According to HSE06, Mg on Hf's site next to interstitial Cu in monoclinic HfO2 in P21/c (charge 0, spin 1/2, about C1 symmetry, nucleus: Hf with 7 O at 2.07 to 2.22 Å and 1 Cu at 2.65 Å, 2.65 Å from the atom with the most spin) has a Voronoi spin population of the atom of -0.005 electrons and a d-orbital spin population in the atom's PAW sphere of -0.004 electrons.

According to r2SCAN on HSE06 geometries, a complex of a Mg-on-Si substitution and a Ti-on-Si substitution in 4H-silicon carbide in P6_3mc (4H polytype, charge -1, spin 1/2, on the quasi-cubic site of Si and the quasi-cubic site of Si, about C1 symmetry, nucleus: C with 4 Si at 1.88 to 1.90 Å, 2.88 Å from the atom with the most spin) has a Voronoi spin population of the atom of 0.056 electrons.

At the r2SCAN on HSE06 geometries level, a complex of a N-on-O substitution and an Y-on-Zr substitution in m-zirconia (charge -1, spin 1/2, on the O site with 4 Zr at a mean 2.21 Å, about C1 symmetry, nucleus: Zr with 6 O at 2.07 to 2.25 Å and 1 N at 2.25 Å, 2.25 Å from the atom with the most spin) (remark: this charge is never the stable one) shows a Voronoi spin population of the atom of -0.009 electrons.

According to r2SCAN on HSE06 geometries, interstitial Rh in diamond cubic silicon (charge +1, spin 1, about Td symmetry, nucleus: Rh with 10 Si at 2.45 to 2.75 Å, part of the defect and with the most spin) has a Voronoi spin population of the atom of 0.693 electrons.